When HfSnF6 in C2/m is calculated with r2SCAN, the hole effective mass along [010] is 0.87 m₀, the hole mass parallel to the c-axis is 0.89 m₀ and the mh* normal to the bc plane is 0.96 m₀. When Cs3TlF6 in I4/mmm is calculated with r2SCAN, the calculated band gap is 3.92 eV. We ran r2SCAN on TiVRuSn in F-43m and found that its threshold photon energy ħω_ib for interband absorption is 1.04 eV, its solar absorptance of an opaque sample is 47 %, its T_lum (film thickness 10 nm) is 11 % and its mean imaginary dielectric constant ε₂ due to interband transitions at wavelengths of 800 to 2500 nm is 1.7. We ran r²SCAN+rVV10 on InZr4Te8 in R-3m and found that its occupied Te 5s band center relative to the Fermi level is -11.49 eV, its per-atom electron population of the occupied Te(5p) states is 4.4 and its occupied Te 5p band center relative to the Fermi level is -3.06 eV. We ran r2SCAN on Ca5Ta4O15 in P-3m1 and found that its distance to the convex hull is 90 meV per atom, its cohesive energy is 6.78 eV per atom, its crystal density is 6.33 g/cm^3 and its formation energy E_f calculated with spin–orbit coupling (SOC) is -3.240 eV per atom. When Fr2KTaTe4 in I-42m is calculated with r²SCAN+rVV10, the heat of formation is -0.92 eV per atom. When VRuRh2 in P4/mmm is calculated with r2SCAN, the imaginary part of the interband dielectric function at 0.5 eV is 65, the imaginary part of the interband dielectric function at 0.75 eV is 50, the imaginary part of the interband dielectric function at 1 eV is 71, the imaginary part of the interband dielectric function at 1.25 eV is 73, the imaginary part of the interband dielectric function at 1.5 eV is 60 and the imaginary part of the interband dielectric function at 2 eV is 63. We ran HSE06 on C16H16N2O4Zn in P2/c and found that its calculated minimum direct energy gap is 3.61 eV and its calculated band-gap energy (incl. SOC) is 3.60 eV. We ran r2SCAN on Gd2TiO5 in P21/c and found that its Vzz(Ti) is 7.72 ×10²¹ V/m², its Ti-site field-gradient asymmetry parameter is 0.97, its magnitude of CQ(Ti) is 46.1 MHz and its highest-frequency Ti NQR line is 8.88 MHz. We ran HSE06 on MoFe3Ir12 in P4/mmm and found that its calculated band gap is 0.00 eV. We ran r2SCAN on LiCuThSe3 in Cmcm and found that its conduction-band effective mass along a is 0.71 m₀, its electron effective mass along the b axis is 1.5 m₀ and its electron effective mass along c is 2.5 m₀. We ran r²SCAN+U on Rb2NpI4Cl2 in C2/m and found that its average volume per atom is 41.0 Å^3/atom. We ran r²SCAN shifted to the HSE06 gap on KBa2PaO5 in Immm and found that its na(589 nm) is 1.86, its nb(589 nm) is 1.86 and its refractive index for 589 nm light polarised parallel to the c-axis is 1.93. We ran r2SCAN on Cs2In2As2O7 in Imm2 and found that its ⟨V_Bader⟩(Cs) is 39.4 Å^3, its ⟨V_Bader⟩(In) is 16.2 Å^3, its ⟨V_Bader⟩(As) is 23.1 Å^3 and its ⟨V_Bader⟩(O) is 18.4 Å^3. We ran r²SCAN+rVV10 on CsAgThSe3 in Cmcm and found that its average Bader charge of Cs is 0.80 e, its average Bader charge of Ag is 0.16 e, its average Bader charge of Th is 2.23 e and its average Bader charge of Se is -1.06 e. We ran r2SCAN on Na4ZnU3N8 in R-3m and found that its electron band mass is 3.60 m₀.